hexagonal Nb3Te4(11-20) (No. 176); GGA-PBEsol; specific surface energy 0.7 J/m^2
Na8Tl7PbNi8F48 (P312); HSE06 hybrid DFT (remark: the magnetic order is undecided); total magnetic moment per atom 0.0 μB/atom
NiRhAs (Pnma); r2SCAN meta-GGA; calculated bandgap energy 0.0 eV
monoclinic N3Sc2Y (No. 12); the study of doping limits (r²SCAN, against HSE06's band edges); p-type Fermi level limit above Ev 0.05 eV; n-type doping limit below the conduction band minimum -2.16 eV; lesser of the p-type doping limit above EV and the n-type doping limit below EC -2.16 eV